Calculated properties

Crystal & Case & Functional & Remark & Result \\
\hline
porous organosilicate glass (SiCOH) with two methyl groups to three Si (modelled as Si27C18O45H54) & reaction Si-CH3 + CH3OH → Si-OCH3 + CH4 of one molecule with one Si-CH3 bond, at one 1.83 Å bond picked as typical, with the attacked Si bonded to 3 O and 1 C, and the leaving C to 3 H and 1 Si at angles of 110°, 110° and 112° to the bond, at the transition state & r2SCAN+rVV10 & the glass is a bond-switching model & imaginary vibrational frequency with the remaining glass atoms frozen 1080 cm-1; Si(attacked)–C(leaving) distance 2.19 Å; separation between the Si under attack and the incoming molecule's O 1.81 Å; O(molecule)–H(transferred) distance 1.22 Å; leaving C–transferred H separation 1.35 Å \\
SnO$_2$ with an amorphous structure & reaction Sn-O + NH3 → Sn-NH2 + H-O of one molecule with one Sn-O bond, at the transition state for one representative 2.06 Å Sn–O bond, attacked Sn coordinated by 5 O, leaving O by 3 Sn at 119° and 131° to that bond & r2SCAN+rVV10 & a learned potential made the glass; other bonds change too & imaginary vibrational frequency with the remaining glass atoms frozen 451 cm-1; Sn(attacked)–O(leaving) distance 2.94 Å; separation between the Sn under attack and the incoming molecule's N 2.15 Å; N(molecule)–H(transferred) distance 1.32 Å; leaving O–transferred H separation 1.12 Å \\